Calculations on PtP2SnSe6 in C2 (+0.5% strain applied along the [001] axis) with rev-vdW-DF2 yield a longest Sn–X distance (X = first-shell neighbor) of 3.270 Å and an average transverse strain of -0.068 %.
Calculations on SnPbZrNbO6 in Imm2 (+1.5% strain applied along the [100] axis) with r²SCAN yield a longest Sn–X distance (X = first-shell neighbor) of 2.381 Å and an average transverse strain of -0.582 %.
With r²SCAN, we obtain for SnGeSi in Imm2 a longest Sn–X distance (X = first-shell neighbor) of 2.756 Å.
Calculations on SnGe3Se4 in Pm (-2% strain applied along the [100] axis) with rev-vdW-DF2 yield a longest Sn–X distance (X = first-shell neighbor) of 2.807 Å and an average transverse strain of 0.625 %.
Calculations on Sn6SiC5 in Cm (pressure: 4 GPa) with r²SCAN yield a longest Sn–X distance (X = first-shell neighbor) of 3.761 Å and a ΔV/V_0 of -10.42 %.
Calculations on SnPbHf2O6 in Amm2 (ε_biax = -1% in the (010) plane) with r²SCAN yield a longest Sn–X distance (X = first-shell neighbor) of 2.149 Å and a relative change in the (010) interplanar spacing of 0.771 %.
With GGA-PBE, we obtain for SnSi7 in Pm (-0.5% biaxial strain in the (001) plane) a longest Sn–X distance (X = first-shell neighbor) of 2.590 Å and a relative change in the (001) interplanar spacing of 0.364 %.
Calculations on AuSn8Sb in C222 (ε_biax = +4.5% in the (100) plane) with GGA-PBE yield a longest Sn–X distance (X = first-shell neighbor) of 3.454 Å and a relative change in the (100) interplanar spacing of -4.554 %.